ScPt3Al2 in P4/mmm by DFT (PBEsol) => density of states within about 0.2 eV of the Fermi level 0.435 states/eV per atom, Drude plasma energy (mean over directions) 6.282 eV, Drude plasma energy (in the basal plane) 6.896 eV, Drude plasma energy (along c) 4.825 eV, resistivity times mean free path, ρλ (mean over directions) 9.890 10⁻¹⁶ Ω m², resistivity times mean free path, ρλ (in the basal plane) 7.946 10⁻¹⁶ Ω m²
Sc2VC2 in C2/c by hybrid DFT (HSE06) => density of states within about 0.2 eV of the Fermi level 0.316 states/eV per atom
PbHg2SeTe2 in P3m1 by rVV10 => density of states within about 0.2 eV of the Fermi level 0.371 states/eV per atom
Ta4InC2P in P-6m2 by HSEsol => density of states within about 0.2 eV of the Fermi level 0.336 states/eV per atom